Simulation summary

With PET-OMat-S (machine-learned potential), we obtain for the ZnInAsTe(11-20) surface [R3m] (slab thickness = 8.6 Å) an E_surf of 0.3 J m⁻².
Calculations on the YScO4(010) surface [Cm] (slab thickness = 7.1 Å) with DFT-r2SCAN yield an E_surf of 1.4 J m⁻².
With DFT-HSE06, we obtain for the LuYO4(010) surface [Cm] (slab thickness = 9.1 Å) an E_surf of 1.4 J m⁻².
Calculations on the SrMg2PtIn(100) surface [I4mm] (slab thickness = 6.6 Å) with PET-OMAD-S (machine-learned potential) yield an E_surf of 0.8 J m⁻².
Experiment gives CaF2 (Fm-3m) a surface energy of 0.45 J/m² (experimental). With SevenNet-0+D3(BJ) (machine-learned potential), we obtain for the fluorite CaF2(311) surface (slab thickness = 6.5 Å) an E_surf of 1.0 J m⁻².
Calculations on the WMo9(110) surface [P4/mmm] (slab thickness = 6.6 Å) with DFT-HSE06 (remark: doubtful: it includes the strain energy of another functional's geometry) yield an E_surf of 3.4 J m⁻².
With BEEF-vdW, we obtain for the AlBNP(11-20) surface [P3m1] (slab thickness = 4.7 Å) (remark: doubtful: it includes the strain energy of another functional's geometry) an E_surf of 1.4 J m⁻².
With HSE12s, we obtain for the FrMnBr3(10-10) surface [P6_3/mmc] (slab thickness = 6.6 Å) (remark: not the ground state; doubtful: it includes the strain energy of another functional's geometry) an E_surf of 0.1 J m⁻².
With DFT-r2SCAN, we obtain for the KHS(11-20) surface [R3m] (slab thickness = 9.8 Å) an E_surf of 0.2 J m⁻².
Calculations on the Mg4RhCu(100) surface [I422] (slab thickness = 12.6 Å) with WC (remark: doubtful: it includes the strain energy of another functional's geometry) yield an E_surf of 1.5 J m⁻².
With DFT-PBEsol, we obtain for the FeCo5Ni12(100) surface [Cmmm] (slab thickness = 10.4 Å) an E_surf of 2.8 J m⁻².
With HSE12s, we obtain for the Ta3B2(101) surface [P4/mbm] (slab thickness = 7.2 Å) (remark: doubtful: it includes the strain energy of another functional's geometry) an E_surf of 4.0 J m⁻².